Simulation summary

When F6 K1 Rh1 (R-3) is calculated with HISS, the volume is 15.5 Å³/atom. When Ba2 O6 Ta1 Ti1 (P4/mmm) is calculated with SCAN, the density of states within about 0.2 eV of the Fermi level is 0.230 states/eV per atom. We ran PBEsol on Ag2 Ca1 (Imma) (+1.5% biaxial strain in the (010) plane) and found that its calculated band gap is 0.00 eV. We ran GW (G₀W₀@r2SCAN) on La1 O4 Ta1 (I41/a) and found that its calculated smallest direct gap is 6.982 eV. When B1 Pt1 Rh2 Y1 (P4/mmm) is calculated with OFR2, the formation energy is -0.84 eV/atom. We ran PBEsol on La2SeSF2 (Imm2) and found that its volume is 20.0 Å³/atom. We ran AM05 on Ta1 W1 (Cmme) and found that its density of states within about 0.2 eV of the Fermi level is 0.677 states/eV per atom and its mean Fermi velocity is 5.978 10⁵ m/s. We ran PBEsol on C1 Mg2 Sc6 (Fm-3m) and found that its bulk modulus is 63 GPa. When As1 B2 In2 N2 Sb1 (Cm) is calculated with optB88-vdW (remark: doubtful: it includes the strain energy of another functional's geometry), the formation energy is 0.03 eV/atom. When Bi2 In2 O5 S1 (P1) is calculated with r2SCAN, the density is 7.653 g/cm³, the mean distance to the nearest neighbour is 2.174 Å, the lattice constant a is 5.842 Å, the lattice constant b is 5.925 Å, the lattice constant c is 6.094 Å and the mean distance from O to its 4 nearest neighbours is 2.352 Å. We ran rVV10 on ZrTiS4Br3Cl (P1) and found that its volume is 24.9 Å³/atom. We ran HSE06 on N1 Sc2 (I41/amd) and found that its lowest optical phonon at the zone centre (negative if imaginary) is 198.2 cm⁻¹. When Mo1 Nb2 (Cmcm) is calculated with HSE06, the formation energy is -0.11 eV/atom. We ran rVV10 on Mo1 Nb2 W1 (C2/m) and found that its calculated band gap is 0.00 eV. When Pb1 Sn3 Te4 (Cmmm) is calculated with r2SCAN, the formation energy is -0.32 eV/atom. We ran PBEsol on As1 Ba1 O3 (Fm-3m) and found that its bulk modulus is 149 GPa. We ran vdW-DF3-opt2 on Al2 S4 Zn1 (R-3m) (remark: without LO-TO splitting) and found that its highest zone-center phonon is 569 cm-1. We ran MACE-MPA-0 (machine-learned potential) on O3 Sn2 Zn1 (C2/m) and found that its lowest optical phonon at the zone centre (negative if imaginary) is -111.6 cm⁻¹. When Au1 In1 Sb2 (Cmmm) is calculated with TM, the formation energy is -0.02 eV/atom. We ran SevenNet-0 (machine-learned potential) on Cu1 Li1 O4 Sc2 (R-3m) (1 + 1 superlattice) and found that its volume is 13.0 Å³/atom. We ran DD-RSH-CAM on Ge1 N2 O1 Si1 (P21) and found that its calculated band gap is 7.04 eV. When Cr1 Mo3 Ru2 (R-3m) (+2.4% biaxial strain in the (11-20) plane, other dimensions held) is calculated with PBEsol+DMFT, the largest lasting moment of a d shell in the paramagnet is 0.291 μB, the largest instantaneous moment of a d shell is 1.997 μB and the mass enhancement of the quasiparticles is 1.239. When In3 S1 Sb1 Se1 (Cmcm) is calculated with WC, the calculated band gap is 0.00 eV. We ran r2SCAN on ZrCu2SiGe (Cmcm) and found that its formation energy is -0.41 eV/atom.